According to DFT-PBEsol, a neutral Mg vacancy (12-fold site) in BaMg6Ga4 [P-6m2] (33-atom cell, from the pure elements) has a defect formation energy of 0.80 eV.
According to BEEF-vdW, the (100) surface of RhNiP [P4/nmm] (3.5 Å film) has a surface energy of 1.58 J/m².
At the HISS level, the (101) surface of Ta4CoSi [P4/mcc] (3.9 Å film) shows a density of states within about 0.2 eV of the Fermi level of 0.661 states/eV per atom.
At the DFT (LDA) level, Co3NiTaZr [R3m, No. 160] (remark: doubtful: the smearing may have much effect on the result) shows a largest spin moment on one atom of 0.000 μB.